First-principles data

Calculations on Sr_{Hf}-Nb_{Hf} in baddeleyite-type HfO2 (spin-1/2 center with charge 0 and roughly C1 symmetry) with r2SCAN on HSE06 geometries (remark: this charge is never the stable one) yield a total spin population on the Hf atoms of -0.03 electrons, a total spin population on the Nb atoms of 0.00 electrons, a total spin population on the O atoms of 1.01 electrons and a total spin population on the Sr atoms of 0.02 electrons.